First-principles data

LDA run on InBN2 [P-6m2] (remark: doubtful: the cell is unstable against strain in DFT) finished: elastic constant C11 = -2346 GPa, elastic constant C12 = 2980 GPa, elastic constant C13 = 83.27 GPa, elastic constant C33 = 44.80 GPa, elastic constant C44 = 44.37 GPa